First-principles data

## Hg$_2$SSe$_2$Te$_2$Zn$_3$ [Cm]
vdW-DF2 results
energy relative to the composition-weighted average of Hg$_2$Zn$_3$Se$_3$Te$_2$ and Hg$_2$Zn$_3$S$_3$Te$_2$ in their Cm forms: 0.179 meV/atom